Computed values

crystal  symmetry  system  method  substitution energy [eV]
tantalum telluride Ta2Te3  -  selenium-on-tellurium substitution (SeTe) (site 1 of 3) in a sheet, substitution level 1/18  MACE-MPA-0 (machine-learned potential)  -0.63
tetragonal Cu2ZnGeTe4  I-42m, #121  magnesium-on-zinc substitution (MgZn), substitution level 1/4  DFT (PBEsol)  -0.66
Mn5Si3-type Zr5Si3  -  lithium-on-silicon substitution (LiSi), substitution level 1/12  PET-OMat-S (machine-learned potential)  3.36
HfCuSn  P31m  Zn substituting for Cu, 1 in 9  DFT (PBEsol)  0.38